Calculated properties

r2SCAN+rVV10 predicts that tetragonal LiTlMgZnS4 (I-4) has a net magnetization of 0.00 μB per atom.
r2SCAN+rVV10, against HSE06's band edges gives interstitial H in Sn4TeSe3 (P213) a defect donor level below the conduction band edge of 0.52 eV, an E_A − E_V of 0.84 eV, an energy separation between the deepest defect level and the nearest band edge of 0.52 eV and a formation energy of H_i⁺ at the VBM of 0.76 eV.